Simulation summary

* Hg1 Se2 Zn1 (R3m), point defect Hg<sub>Zn</sub><sup>×</sup>, 28-atom cell, from the pure elements: PBEsol energy of formation 0.78 eV
* Hf2 N7 Ti5 (P-1): r²SCAN cell length a 3.064 Å, b-axis length 6.868 Å, unit-cell parameter c 7.514 Å